First-principles data

With HSE06+D3(BJ), we obtain for orthorhombic Sn2CdO3 (Pmn21, no. 31) (same cell size and shape as Sn2MgO3) a calculated band gap of 1.1 eV.
With DFT-PBEsol, we obtain for tetragonal Mn3CoGa4 (P4/mmm, no. 123) ((110) biaxial strain, ε = +1%) a calculated band gap of 0.0 eV.
Calculations on tetragonal NbMo8 (I4/mmm, no. 139) ((001) biaxial strain, ε = -1%) with DFT-r2SCAN yield a calculated band gap of 0.0 eV.
With DFT-HSE06, we obtain for triclinic CaAg2GeSSe3 (P1, no. 1) a calculated band gap of 0.7 eV.
With HISS+SOC, we obtain for K2O (R-3m) a calculated band gap of 2.1 eV.
With HSE06+D3(BJ), we obtain for orthorhombic CaSnZn2O4 (Imm2, no. 44) a calculated band gap of 2.0 eV.
Calculations on orthorhombic Rb2TlBr3 (Immm, no. 71) (same cell size and shape as K2TlBr3) with DFT (LDA) yield a calculated band gap of 3.4 eV.
With DFT-HSE06, we obtain for trigonal Hg2Be2SeTe3 (P3m1, no. 156) a calculated band gap of 0.5 eV.
Calculations on RhTeBr (P3m1) with r2SCAN+rVV10 yield a calculated band gap of 1.0 eV.
With DFT-HSE06, we obtain for trigonal Ba2SrFe3O9 (P-3m1, no. 164) ([11-20], [1-100] shear strain component = +1.5%) a calculated band gap of 0.0 eV.
Calculations on tetragonal FeCu3 (I4/mmm, no. 139) (same cell size and shape as FeIr3) with DFT-HSE06 yield a calculated band gap of 0.0 eV.
Calculations on tetragonal Fe7Co3PdNi3 (P4mm, no. 99) ([001], [100] shear strain component = +3.6%) with BEEF-vdW yield a calculated band gap of 0.0 eV.